Calculated properties

SiO2 layer on Si(001), Si dangling bond (backed by three Si, a model of the Pb1 centre) near the interface, 0.6 Å into the Si from interface 2, total charge +1, reaction: Si-H → bare Si + H in a nearby bond
functional: HSE
remark: one path at one site in one model; this method missed its lab check
energy of the transition state relative to the neutral passivated site alone and a hole at the valence edge of Si: 2.41 eV
energy of the final state relative to the neutral passivated site alone and a hole at the valence edge of Si: 1.73 eV